DFT results

We ran LAK on r2SCAN geometries on a Zn atom (neighbours O at 1.92, 1.94 and 1.98 Å; H at 1.68 Å; nearest metal Zn at 2.80 Å; 1.68 Å from the defect) at an O vacancy holding two H (charge +1; as two H on metals; the missing O was bonded to 1 In and 3 Zn; nearest metals Zn at 1.9 Å, Zn at 2.1 Å, Zn at 2.2 Å, In at 2.4 Å and Zn at 3.0 Å) in amorphous In-Zn oxide (In:Zn = 1:3) (remark: a learned potential made the glass; the structure isn't a minimum in HSE06; this form is never the stable one in HSE06) and found that its local s spin magnetization inside the PAW sphere is -0.001 electrons, its p-orbital spin population in the atom's PAW sphere is 0.017 electrons and its n_d↑ − n_d↓ in the atom's PAW sphere is 0.045 electrons.
When an O atom (neighbours Zn at 2.11 Å (which has 4 O), In at 2.12 Å (5 O), In at 2.15 Å (5 O), In at 2.22 Å (6 O); 3.47 Å from the defect) at an O vacancy (charge +1; the missing O was bonded to 3 In and 1 Zn; nearest metals Zn at 1.8 Å, In at 2.1 Å, In at 2.1 Å, In at 2.9 Å and In at 3.1 Å) in amorphous In-Zn-O with In:Zn = 1:1 is calculated with LAK on r2SCAN geometries (remark: a learned potential made the glass; it may ionize in a larger cell; this form is never the stable one in HSE06), the local s spin magnetization inside the PAW sphere is 0.005 electrons and the p-orbital spin population in the atom's PAW sphere is 0.049 electrons.